DFT results

TiMo3N4 (titanium molybdenum nitride) [P63/mmc] by MS-PBEl -> DOS near E_F (about ±0.4 eV) 0.444 states/eV per atom
intermetallic Pd6AuCu2Sn3 [Pmmm], neutral copper vacancy, 24-site supercell by DFT (r2SCAN) -> mean radial shift ⟨Δr⟩ of the defect's first neighbours (negative if inward) -0.014 Å, maximum atomic displacement in the host lattice 0.100 Å
Mg2SeI2 [P-3m1] by rVV10 -> electron effective mass m* 0.36 m₀
AlMg2SbO6 [R3] by DFT (r2SCAN) -> reciprocal of the direction-averaged inverse hole effective mass 2.040 m₀
intermetallic Ta3Nb3Co7 [R3m], tantalum-site tin (16-fold site), 1 in every 12 substituted by DFT (r2SCAN) -> DOS near E_F (about ±0.4 eV) 1.091 states/eV per atom
intermetallic CsHg [P-1] by DFT (LDA) -> DOS near E_F (about ±0.4 eV) 0.683 states/eV per atom
In2Al5P2As5 [Cm], neutral phosphorus-on-arsenic antisite (site 3 of 5), 42-atom supercell, elemental reference states by hybrid DFT (HSE06) (remark: doubtful: it includes the strain energy of another functional's geometry) -> ΔE_f -0.1 eV
Pt3ZnPb2 [Cmcm] by BLYP (remark: doubtful: it includes the strain energy of another functional's geometry) -> enthalpy of formation -0.3 eV/atom
(100) intermetallic YPt5Al2 surface [I4/mmm], thickness t = 4.1 Å by DFT (r2SCAN) -> ⟨d_NN⟩ 2.577 Å, separation of the film's two opposite outermost atomic planes 2.396 Å, minimum atomic pair distance r_min 2.519 Å
CaRh2GaGe (calcium rhodium gallium germanide) [I4mm], gallium-site silicon, 1 in every 5 substituted by r2SCAN+SOC (remark: doubtful: it includes the strain energy of another functional's geometry) -> ΔE_sub -0.7 eV
CoB (cobalt boride) [I41/amd], (110) facet, thickness t = 6.2 Å by PET-OMAD-S (machine-learned potential) -> E_surf 2.4 J/m2
Ca2Cu2AsSb [P-6m2], neutral arsenic interstitial, 24-atom supercell, elemental reference states by DFT (LDA) (remark: doubtful: it includes the strain energy of another functional's geometry) -> ΔE_f 1.0 eV